Simulation summary

Calculations on an I atom (bonded to Co and Si of the surface) of reacted TiI4 (split into I3Ti (on Co and Si) and I (on Co and Si)) on CoSi2(111) (bare, Si-Co-Si termination) (adsorbate coverage of 0.91 per nm²) with RPBE ΔSCF on r²SCAN+rVV10 geometries (remark: its lab check passed, but had no case like this; other products may be lower) yield an I 3d5/2 core-level binding energy relative to E_F (calibrated against one experimental peak) of 619.53 eV.